DFT results

[transition-state theory on ωB97M-V//r2SCAN+rVV10] a-HfO2 (6.7 OH/nm²), reaction O-H* + HfCp(OMe)3 → O-Hf(OMe)3* + CpH (HfCp(OMe)3 = (cyclopentadienyl)trimethoxohafnium) at a full inhibitor layer of aniline (bound by aniline + OH* → C6H6N* + H2O; 4.2 per nm²), less one molecule per cell,, cell footprint 1.19 nm², gas pressure set to 10 Pa (remark: not checked against measurements; a higher saddle may lie on the way; one patch of a glass that a learned potential made; the top may be a constrained point on the way into the layer; with estimated vibrations): log₁₀ of the net reaction rate per surface site (s⁻¹) at 150 °C, side reactions ignored = -3.6, log₁₀ of the net reaction rate per surface site (s⁻¹) at 250 °C, side reactions ignored = -4.6, log₁₀ of the net reaction rate per surface site (s⁻¹) at 350 °C, side reactions ignored = -5.3
[transition-state theory on rev-vdW-DF2//r2SCAN+rVV10] bare Ru(0001), reaction HfCp(NMe2)3 → C11H22HfN3* + H* (by C-H scission; HfCp(NMe2)3 = (cyclopentadienyl)tris(dimethylamido)hafnium) at a full inhibitor layer of 1-octanethiol (bound by OctSH → C8H17S* + ½ H2; 5.7 per nm²), less one molecule per cell,, 1.57 nm² cell, gas at 10 Pa (remark: not checked against measurements; from a constrained structure, not a true saddle; the final products' energy is unknown; the inhibitors move aside, over an unknown barrier; the reference layer relaxed to a lower form; with estimated vibrations): log₁₀ of the net reaction rate per surface site (s⁻¹) at 150 °C, side reactions ignored = -49.0, log₁₀ of the net reaction rate per surface site (s⁻¹) at 250 °C, side reactions ignored = -41.0, log₁₀ of the net reaction rate per surface site (s⁻¹) at 350 °C, side reactions ignored = -35.5
[transition-state theory on rev-vdW-DF2//r2SCAN+rVV10] amorphous Al2O3 with 7.2 OH per nm², reaction O-H* + MoO2Cl2 → O-MoO2Cl* + HCl at a full inhibitor layer of (dimethylamino)dimethyl(octyl)silane (bound by SiMe2(nOct)(NMe2) + H* → SiC10H23* + C2H7N; 2.7 per nm²), 1.11 nm² cell, gas at 10 Pa (remark: not checked against measurements; an unconfirmed saddle; one patch of a glass that a learned potential made; the slab has a lower form; with estimated vibrations): log₁₀ of the net reaction rate per surface site (s⁻¹) at 250 °C, side reactions ignored = -10.5, log₁₀ of the net reaction rate per surface site (s⁻¹) at 400 °C, side reactions ignored = -8.6, log₁₀ of the net reaction rate per surface site (s⁻¹) at 550 °C, side reactions ignored = -7.3
[transition-state theory on rev-vdW-DF2//r2SCAN+rVV10] Cu(111) (clean surface), reaction [C4H3S]* + HfCp(NMe2)3 → NMe2* + [C4H3S]Hf(C5H5)(NMe2)2* (HfCp(NMe2)3 = (cyclopentadienyl)tris(dimethylamido)hafnium) at a full inhibitor layer of thiophene (bound by thiophene → C4H3S* + ½ H2; 4.7 per nm²), cell footprint 1.48 nm², gas pressure set to 10 Pa (remark: not checked against measurements; a structure isn't fully relaxed; from a constrained structure, not a true saddle; the final products' energy is unknown; with estimated vibrations): log₁₀ of the net reaction rate per surface site (s⁻¹) at 150 °C, side reactions ignored = -42.7, log₁₀ of the net reaction rate per surface site (s⁻¹) at 250 °C, side reactions ignored = -35.1, log₁₀ of the net reaction rate per surface site (s⁻¹) at 350 °C, side reactions ignored = -29.8
[transition-state theory on rev-vdW-DF2//r2SCAN+rVV10] W(110) (clean surface), reaction MoO2(acac)2 → C10H13MoO6* + H* (by C-H scission; MoO2(acac)2 = bis(acetylacetonato)dioxomolybdenum) at a full inhibitor layer of bis(dimethylamino)dimethylsilane (bound by SiMe2(NMe2)2 → SiC4H12N* + C2H6N*; 1.3 per nm²), less one molecule per cell,, cell footprint 1.48 nm², gas pressure set to 10 Pa (remark: not checked against measurements; assumes that the H is carried off; with estimated vibrations): log₁₀ of the net reaction rate per surface site (s⁻¹) at 150 °C, side reactions ignored = 4.2, log₁₀ of the net reaction rate per surface site (s⁻¹) at 250 °C, side reactions ignored = 4.1, log₁₀ of the net reaction rate per surface site (s⁻¹) at 350 °C, side reactions ignored = 4.1
[transition-state theory on optB88-vdW//r2SCAN+rVV10] TiN(111), with a full layer of O in the places of the next N, and H on one O in three, reaction O-H* + Mo(cht)(CO)3 → O-Mo(CO)3(cht·H)* (Mo(cht)(CO)3 = tricarbonyl(cycloheptatriene)molybdenum), 0.93 nm² cell, gas at 10 Pa (remark: r2SCAN+rVV10 missed its lab check on sticking probabilities; a higher saddle may lie on the way; a lower path may exist; a structure isn't fully relaxed; crowded by its periodic images; the product can fall back, so it assumes a further step that takes 1 s): log₁₀ of the net reaction rate per surface site (s⁻¹) at 150 °C, side reactions ignored = -6.5, log₁₀ of the net reaction rate per surface site (s⁻¹) at 250 °C, side reactions ignored = -8.0, log₁₀ of the net reaction rate per surface site (s⁻¹) at 350 °C, side reactions ignored = -9.0, log₁₀ of the net reaction rate per surface site (s⁻¹) at 450 °C, side reactions ignored = -9.7
[transition-state theory on r2SCAN+rVV10] wurtzite-type CoO(0001) surface with a bridging OH coverage of 5.7 nm⁻² (model of the native oxide of Co), reaction [C4H9S]* + Ru(tmm)(CO)3 → [C4H9S]Ru(tmm)(CO)2* + CO (Ru(tmm)(CO)3 = tricarbonyl(trimethylenemethane)ruthenium) at a full inhibitor layer of butanethiol (bound by BuSH + OH* → C4H9S* + H2O; 5.7 per nm²), less one molecule per cell,, cell footprint 1.40 nm², gas pressure set to 10 Pa (remark: not checked against measurements; from a constrained structure, not a true saddle; the final products' energy is unknown; with estimated vibrations): log₁₀ of the net reaction rate per surface site (s⁻¹) at 150 °C, side reactions ignored = -45.5, log₁₀ of the net reaction rate per surface site (s⁻¹) at 250 °C, side reactions ignored = -36.9, log₁₀ of the net reaction rate per surface site (s⁻¹) at 350 °C, side reactions ignored = -31.1
[transition-state theory on rev-vdW-DF2//r2SCAN+rVV10] amorphous-like RuO2 layer on Ru(0001) with 3.8 surface OH per nm² (modelling Ru's native oxide), reaction O-H* + Hf(NMe2)4 → O-Hf(NMe2)3* + HNMe2 (Hf(NMe2)4 = tetrakis(dimethylamido)hafnium) at a full inhibitor layer of bis(dimethylamino)dimethylsilane (bound by SiMe2(NMe2)2 + H* → SiC4H12N* + C2H7N; 1.9 per nm²), less one molecule per cell,, cell footprint 1.57 nm², gas pressure set to 10 Pa (remark: not checked against measurements; from a constrained structure, not a true saddle; its electronic state is in doubt; one patch of a glass that a learned potential made; the products lie above the transition state; with estimated vibrations): log₁₀ of the net reaction rate per surface site (s⁻¹) at 150 °C, side reactions ignored = 4.1, log₁₀ of the net reaction rate per surface site (s⁻¹) at 250 °C, side reactions ignored = 4.1, log₁₀ of the net reaction rate per surface site (s⁻¹) at 350 °C, side reactions ignored = 4.0
[transition-state theory on rev-vdW-DF2//r2SCAN+rVV10] a-SiO2 (4.1 OH/nm²), reaction [C6H6O3P]* + Ru(tmm)(CO)3 → [C6H6O3P]Ru(tmm)(CO)2* + CO (Ru(tmm)(CO)3 = tricarbonyl(trimethylenemethane)ruthenium) at a full inhibitor layer of phenylphosphonic acid (bound by PhPO3H2 + OH* → PC6H6O3* + H2O; 3.4 per nm²), less one molecule per cell,, cell footprint 1.45 nm², gas pressure set to 10 Pa (remark: not checked against measurements; an unconfirmed saddle; one patch of a glass that a learned potential made; the slab has a lower form; with estimated vibrations): log₁₀ of the net reaction rate per surface site (s⁻¹) at 150 °C, side reactions ignored = -13.4, log₁₀ of the net reaction rate per surface site (s⁻¹) at 250 °C, side reactions ignored = -10.9, log₁₀ of the net reaction rate per surface site (s⁻¹) at 350 °C, side reactions ignored = -9.2
[transition-state theory on r2SCAN+rVV10] Co(0001) (clean surface), reaction [C4H9O3P]H* + Hf(NMe2)4 → [C4H9O3P]Hf(NMe2)3* + HNMe2 (Hf(NMe2)4 = tetrakis(dimethylamido)hafnium) at a full inhibitor layer of butylphosphonic acid (bound by BuPO3H2 → PC4H10O3* + ½ H2; 5.4 per nm²), less one molecule per cell,, cell footprint 1.47 nm², gas pressure set to 10 Pa (remark: not checked against measurements; an unconfirmed saddle; with estimated vibrations): log₁₀ of the net reaction rate per surface site (s⁻¹) at 150 °C, side reactions ignored = -17.2, log₁₀ of the net reaction rate per surface site (s⁻¹) at 250 °C, side reactions ignored = -15.0, log₁₀ of the net reaction rate per surface site (s⁻¹) at 350 °C, side reactions ignored = -13.4
[transition-state theory on r2SCAN+rVV10] β-Si3N4(0001) with 6.0 OH and 6.0 NH per nm², reaction N-H* + Ru(C6H6)(chd) → N-Ru(chd)(C6H6·H)* (Ru(C6H6)(chd) = (benzene)(1,3-cyclohexadiene)ruthenium), 1.50 nm² cell, gas at 10 Pa (remark: this method missed its lab check on sticking probabilities; a lower path may exist; a structure isn't fully relaxed; other bonds change too; the path runs on past a lower product; the product can fall back, so it assumes a further step that takes 1 s; the saddle may be that of another motion; the slab has a lower form; with estimated vibrations): log₁₀ of the net reaction rate per surface site (s⁻¹) at 150 °C, side reactions ignored = -45.0, log₁₀ of the net reaction rate per surface site (s⁻¹) at 250 °C, side reactions ignored = -39.3, log₁₀ of the net reaction rate per surface site (s⁻¹) at 350 °C, side reactions ignored = -35.4, log₁₀ of the net reaction rate per surface site (s⁻¹) at 450 °C, side reactions ignored = -32.6
[transition-state theory on optB88-vdW//r2SCAN+rVV10] Mo(110) with a (2×1) array of threefold-coordinated O adatoms at a coverage of 0.5 ML, reaction [C4H9S]* + Hf(NMe2)4 → NMe2* + [C4H9S]Hf(NMe2)3 (Hf(NMe2)4 = tetrakis(dimethylamido)hafnium) at a full inhibitor layer of butanethiol (bound by BuSH → C4H9S* + ½ H2; 5.0 per nm²), less one molecule per cell,, cell footprint 1.82 nm², gas pressure set to 10 Pa (remark: not checked against measurements; a higher saddle may lie on the way; an inhibitor lifts off the surface, over an unknown barrier; from a constrained structure, not a true saddle; the reference layer relaxed to a lower form; the separated products may be too high; with estimated vibrations): log₁₀ of the net reaction rate per surface site (s⁻¹) at 150 °C, side reactions ignored = -35.8, log₁₀ of the net reaction rate per surface site (s⁻¹) at 250 °C, side reactions ignored = -30.4, log₁₀ of the net reaction rate per surface site (s⁻¹) at 350 °C, side reactions ignored = -26.7